| Compound | Method | Remark | Log10 of an upper bound on the reaction probability per collision (100 °C, high-pressure limit) | Log10 of an upper bound on the reaction probability per collision (200 °C, high-pressure limit) | Log10 of an upper bound on the reaction probability per collision (300 °C, high-pressure limit) | Log10 of an upper bound on the reaction probability per collision (400 °C, high-pressure limit) |
|---|---|---|---|---|---|---|
| gas-phase ligand exchange MnCp2 + AlH3 → MnHCp + AlH2Cp | collision-limit rate theory on ωB97M-V//ωB97X-D3(BJ) | not checked against measurements; no saddle was found, and the real rate may be far lower; a ground state's spin is unsure | -3.4 | -2.4 | -1.7 | -1.2 |